| compound | symmetry | theory | average nearest-neighbor distance at the 12-coordinate Ni site [Å] |
|---|---|---|---|
| NiCuAl2 | Cm | DFT-PBE | 2.649 |